Simulation summary

formula & system & theory & remark & κ$_L$ (300 K, defect mass perturbation only) [W/m-K] \\
\hline
zincblende carborundum & iron on the silicon site, charge state -1, 5 unpaired electrons, free-carrier scattering neglected, defect concentration 1 × 10²⁰ cm⁻³ & HSE06 (partly with r²SCAN force constants) + T-matrix and Boltzmann transport & the same calculation in r2SCAN missed its lab check on dopants that give free carriers; leaves out scattering by the defect's spin or reorientation; may not be converged in the phonon mesh & 337 \\